{"compound": "polar orthorhombic (Pca21) ZrO2 with La on 12.5% of the cation sites, Ti on 6.25% of the cation sites and compensating vacancies on 3.12% of the O sites", "system": "stress-free, one quasi-random Zr26La4Ti2O62 cell, single domain, axis 1 the long one and 3 along the polarization as counted from fluorite", "method": "r2SCAN+rVV10", "remark": "the polar phase is strongly distorted; functionals disagree widely", "clamped-ion e33 [C/m2]": 0.39, "internal-strain contribution to the piezoelectric constant e33 [C/m2]": -0.54}
{"compound": "Si-decorated Σ3(111)/[1-10] coherent twin GB in fcc-Ir", "system": "GB solute coverage = 1.3 atoms nm⁻²", "method": "r²SCAN", "remark": "this method missed its lab check", "E_seg at the most stable site (reference: most stable site in bulk Ir, negative = bound) [eV]": -0.13}
{"compound": "OH-terminated amorphous SiO2 (4.1 OH nm⁻²)", "system": "O atom (in C8H11O2Si; bonded to C and Si) of the adsorbed product of the step O-H* + SiPh(OMe)3 → O-SiPh(OMe)2* + MeOH, surface coverage 0.69 nm⁻²", "method": "PBEsol ΔSCF on r2SCAN+rVV10 geometries", "remark": "its lab check passed, but had no case like this; one small patch, and a learned potential made the glass; the surface is metastable, as it has a lower form; the product may have lower forms", "O 1s core ionization energy (relative to the vacuum level of the surface with no adsorbate, calibrated using one experimental peak) [eV]": 538.20, "O 1s core-level shift with respect to the substrate line [eV]": 0.04}
{"compound": "a-InGaZnO4 at a low density of 5.53 g/cm³", "system": "O atom (bonded to 1 Ga and 2 Zn; 3.68 Å from the defect) at an O vacancy (charge 0; the missing O was bonded to 2 In and 1 Zn; nearest metals In at 1.6 Å, In at 1.9 Å, Zn at 3.4 Å, Zn at 3.4 Å and Zn at 3.5 Å)", "method": "r²SCAN", "remark": "not checked against measurements; a learned potential made the glass; with the core hole its sign may differ", "O 1s binding energy shift without final-state effects, relative to the O average in the defect-free film [eV]": -0.11, "O 1s BE shift (initial state only, same atom, defective minus pristine) [eV]": -0.09}
{"compound": "BH2Cl adsorbate on W(110)", "method": "RPBE//rev-vdW-DF2", "remark": "the same calculation in rev-vdW-DF2 missed its lab check on binding energies", "ΔG_ads (harmonic approximation, 200 °C, 10 Pa) [eV]": -0.84, "ΔG_ads (harmonic approximation, 300 °C, 10 Pa) [eV]": -0.57, "ΔG_ads (harmonic approximation, 400 °C, 10 Pa) [eV]": -0.31}
{"compound": "fcc Al(111) under a thin melt-quenched Ru layer", "system": "layer of 29 atoms per nm², mean of 2 samples, 111 Å² surface cell", "method": "r2SCAN + Boltzmann transport", "remark": "this method missed its lab check; a learned potential made the layer; so thin a layer can crystallize, which makes the result depend on the cell", "complement of the specularity parameter, 1 - p (0 for specular scattering)": 0.914, "slope of film resistivity versus inverse thickness per surface, thick-film limit [μΩ cm nm]": 8.66}
{"compound": "hexafluoroacetylacetone (enol) adsorbed on bare α-Al2O3(0001)", "system": "undissociated, 0.73 molecules/nm²", "method": "HSE06-D3//r2SCAN+rVV10", "remark": "not checked against measurements; at best metastable, as a reacted form is lower in r2SCAN+rVV10; a bond of the surface opens", "electronic adsorption energy ΔE_ads, exothermic negative [eV]": -1.56}
{"compound": "amorphous In-Ga-Zn oxide (In:Ga:Zn = 3:1:1)", "system": "O atom (bonded to 2 In and 1 Ga at 1.87 to 2.41 Å), defect-free, quenched sample 3", "method": "r2SCAN with semicore states", "remark": "such values missed their lab check; a learned potential made the glass", "¹⁷O C_Q [MHz]": 4.02}
{"compound": "amorphous 1:1:2 indium-gallium-zinc oxide", "system": "O atom (bonded to 1 In, 1 Ga and 1 Zn at 1.88 to 2.10 Å), quenched sample no. 1, free of defects", "method": "r2SCAN with semicore states", "remark": "such values missed their lab check; a learned potential made the glass", "¹⁷O C_Q [MHz]": 3.04}
{"compound": "*CHNH → *CNH + *H on the Hf/N-terminated HfN(100) facet", "method": "harmonic transition-state theory on rev-vdW-DF2", "remark": "this method missed its lab check on barriers; the program warned about an electronic state", "log10 kf(200 °C) in s⁻¹": 1.9, "log10 kf(300 °C) in s⁻¹": 3.8, "log10 kf(400 °C) in s⁻¹": 5.2, "log10(k_rev/s⁻¹) at 300 °C, per site at unit coverages": 7.0}
{"compound": "4H-SiC", "space_group": "P63mc", "system": "interstitial O, 4H polytype, charge +1, spin 1/2, about Cs symmetry, nucleus: Si with 4 C at 1.86 to 1.89 Å, 4.41 Å from the atom with the most spin, mean of 2 alike", "method": "HSE06", "N↑ − N↓ in the atom's Voronoi cell [electrons]": 0.007, "s contribution to the site's PAW-sphere spin magnetisation [electrons]": 0.002, "p-projected spin magnetization within the atom's PAW sphere [electrons]": 0.004, "d-orbital spin population in the atom's PAW sphere [electrons]": 0.001}
{"compound": "O-site vacancy in 5:1 Ga:Zn amorphous oxide (cation atomic ratio)", "system": "average over samples", "method": "HSE06", "remark": "a learned potential made the glass; not checked against measurements", "long-range migration barrier from the lowest-energy site, charge state +2 [eV]": 1.64}